Calculated properties

compound; space group; case; theory; remark; result
La2TaNbO8; C2; -; SevenNet-l3i5 (machine-learned potential); -; "isotropic shear modulus μ (Hill approximation) 46.14 GPa; Young's modulus (Voigt–Reuss–Hill average) 121.5 GPa; polycrystalline Poisson's ratio ν (Hill average) 0.317; longitudinal acoustic velocity (polycrystalline average) 5.090 km s⁻¹; polycrystalline transverse sound velocity 2.637 km s⁻¹; Debye temperature from elastic constants 363.1 K"
Y4Ir7Ge6; Im-3m; -; DFT-PBEsol; without LO-TO splitting; highest-frequency Γ mode without LO–TO splitting 250 1/cm
HfOI2; R3m; -; HSE06+D3; -; volume per atom 24 Å^3/atom
Hf5Mo2; I4/mmm; on the lattice of Ti5Mo2; DFT (r2SCAN); -; near-Fermi-level density of states (DOS, window half-width ≈ 0.2 eV) 1.043 states/eV per atom
CaZn2O3; Pmmn; -; PET-OMat-S (machine-learned potential); -; volume per atom 12 Å^3/atom
Mn2Co3Pt4Ni3; P2/m; +1.5% biaxial strain in the (001) plane; MACE-MPA-0 (machine-learned potential); -; volume per atom 13 Å^3/atom
CTe2; Cmce; -; HSE06+D3; -; calculated min. direct gap 1.715 eV
Mn4C3O; Cmmm; -; hybrid DFT (HSE06); -; "near-Fermi-level density of states (DOS, window half-width ≈ 0.2 eV) 0.174 states/eV per atom; spin polarisation in the vicinity of the Fermi level 38.73 %; maximum local spin moment 3.511 Bohr magnetons"
Ru2Ir3Co; Amm2; +2% uniaxial strain along [100]; rSCAN; -; "near-Fermi-level density of states (DOS, window half-width ≈ 0.2 eV) 0.943 states/eV per atom; spin polarisation in the vicinity of the Fermi level 4.04 %; maximum local spin moment 1.844 Bohr magnetons"
Ga2SeS; R3m; -; PET-OMat-S+D3(BJ) (machine-learned potential); -; volume per atom 23 Å^3/atom
Si3O4; Pbam; -; DFT-PBEsol; -; volume per atom 10 Å^3/atom
Co3Au3Sn2; Pm; +2% uniaxial strain along [010]; hybrid DFT (HSE06); -; total magnetic moment per atom 0.0 μB per atom
BaSb7O9; P4/mmm; -; DFT (r2SCAN); -; volume per atom 16 Å^3/atom
Pb2SnTiO6; P4/mmm; -; DFT-PBEsol; -; "reciprocal of the direction-averaged inverse hole effective mass 0.469 mₑ; median optical transition energy E_med 5.438 eV"
Fe3Ir; Immm; -; DFT (r2SCAN); -; formation enthalpy -0.2 eV atom⁻¹
Ga4Al2P3As3; Pm; +3.6% uniaxial strain along [100], other dimensions held; r²SCAN+D3(BJ); -; average electron effective mass 0.20 mₑ